{"formula": "(0001) surface of β-Si3N4 bearing 6.0 NH2 and 6.0 NH per nm², with 4.0 NH2 per nm² replaced by F", "case": "one impact of a neutral 25 eV Ar atom, incidence along the normal, b = 0.54 Å to H at height 0.8 Å above the top and b = 0.95 Å to N at the top, aimed 0.1 Å from the highest Si atom, slab at 0 K, depths referenced to the host's highest atom, positive below, negative above", "xc": "r2SCAN molecular dynamics", "remark": "one trajectory, not a mean", "projectile dNN (t = 45.4 fs) [Å]": 1.89, "projectile dNN (t = 46.9 fs) [Å]": 1.90, "projectile dNN (t = 86.9 fs) [Å]": 2.31, "projectile dNN (t = 102.6 fs) [Å]": 1.94, "projectile dNN (t = 117 fs) [Å]": 2.59, "projectile dNN (t = 144 fs) [Å]": 3.00}
{"formula": "Cl-terminated Si(100)-(2×1) (one Cl per dimer atom)", "case": "one impact of a neutral 50 eV Xe atom, at normal incidence onto a 0 K slab, aimed 0.1 Å from the highest Si, flight line 0.75 Å from Cl (1.9 Å above the top) and 0.10 Å from Si (at the top), depth below the top host atom, heights above it negative", "xc": "r2SCAN molecular dynamics", "remark": "one trajectory, not a mean", "projectile dNN (t = 1.3 fs) [Å]": 4.02, "projectile dNN (t = 8.9 fs) [Å]": 3.38, "projectile dNN (t = 16.5 fs) [Å]": 2.76, "projectile dNN (t = 24.2 fs) [Å]": 2.20, "projectile dNN (t = 32.7 fs) [Å]": 1.90, "projectile dNN (t = 43.6 fs) [Å]": 2.36}
{"formula": "fluorinated monoclinic HfO2(-111), with 18.3 F per nm², after 4.6 exchanges per nm² of O for 2 F", "case": "one impact of a neutral 25 eV Ar atom, incident along the normal, on a line that passes 0.85 Å from F 2.1 Å below the top and 1.61 Å from Hf 2.9 Å below the top, slab at 0 K, depths below the host's highest atom, negative above it", "xc": "r2SCAN molecular dynamics", "remark": "one trajectory, not a mean", "projectile dNN (t = 34.7 fs) [Å]": 1.67, "projectile dNN (t = 39 fs) [Å]": 1.83, "projectile dNN (t = 62.5 fs) [Å]": 2.16, "projectile dNN (t = 110.1 fs) [Å]": 2.12, "projectile dNN (t = 181.9 fs) [Å]": 2.78, "projectile dNN (t = 223.9 fs) [Å]": 3.51}
{"formula": "bare TiN(100)", "case": "one impact of a neutral 50 eV Ar atom, incident along the normal, on a line that passes 1.08 Å from N at the top and 1.12 Å from Ti 0.2 Å below the top, slab at 0 K, depths below the host's highest atom, negative above it", "xc": "r2SCAN molecular dynamics", "remark": "one trajectory, not a mean", "projectile dNN (t = 0.8 fs) [Å]": 4.07, "projectile dNN (t = 5 fs) [Å]": 3.44, "projectile dNN (t = 9.2 fs) [Å]": 2.84, "projectile dNN (t = 13.4 fs) [Å]": 2.26, "projectile dNN (t = 17.8 fs) [Å]": 1.79, "projectile dNN (t = 22.9 fs) [Å]": 1.51}
{"formula": "Mo(110) surface with θ_O = 0.5 ML in threefold hollow sites and (2×1) order", "case": "one impact of a neutral 25 eV Xe atom, incident normal to the surface, aimed at a point 0.1 Å from the highest Mo atom, on a line 1.77 Å from O 1.1 Å above the top and 1.78 Å from O 1.1 Å above the top, slab at 0 K, depths below the host's highest atom, with negative values above it", "xc": "r2SCAN molecular dynamics", "remark": "one trajectory, not a mean", "projectile dNN (t = 1.3 fs) [Å]": 3.90, "projectile dNN (t = 11.6 fs) [Å]": 3.36, "projectile dNN (t = 22.3 fs) [Å]": 2.84, "projectile dNN (t = 33.3 fs) [Å]": 2.45, "projectile dNN (t = 45.2 fs) [Å]": 2.07, "projectile dNN (t = 51 fs) [Å]": 1.93}